{"compound": "Fe2Mn", "space_group": "C2/m", "system": "+3% strain along the [010] axis, no transverse cell relaxation", "method": "DFT (r2SCAN)", "DOS near EF (about ±0.4 eV) [states/eV per atom]": 0.948, "max. atomic spin moment ms [μ_B]": 2.413}
{"compound": "Pd8Sn3", "space_group": "C2/m", "method": "r²SCAN+D3(BJ)-ATM", "remark": "doubtful: the average over energy may be far from the value at the Fermi level itself, and can even change the other way", "DOS near EF (about ±0.4 eV) [states/eV per atom]": 0.389}
{"compound": "Pb3GeSn2", "space_group": "P3m1", "method": "AM05", "DOS near EF (about ±0.4 eV) [states/eV per atom]": 0.281}
{"compound": "TaFe", "space_group": "Pm-3m", "system": "moments at tetrahedral angles", "method": "DFT-LDA", "DOS near EF (about ±0.4 eV) [states/eV per atom]": 1.179, "max. atomic spin moment ms [μ_B]": 0.775}
{"compound": "CoPtNi4Si6", "space_group": "Pmm2", "method": "HSEsol", "DOS near EF (about ±0.4 eV) [states/eV per atom]": 0.140}
{"compound": "NbOF2", "space_group": "P4/mmm", "method": "DFT (r2SCAN)", "DOS near EF (about ±0.4 eV) [states/eV per atom]": 0.496}
{"compound": "Hf3Co2Ni2Si5", "space_group": "Pmm2", "system": "at 12 GPa", "method": "DFT (r2SCAN)", "DOS near EF (about ±0.4 eV) [states/eV per atom]": 0.533}
{"compound": "C8H7Cl4N2O2", "space_group": "P21/m", "system": "at 1.5 GPa", "method": "vdW-DF3-opt2", "DOS near EF (about ±0.4 eV) [states/eV per atom]": 0.048}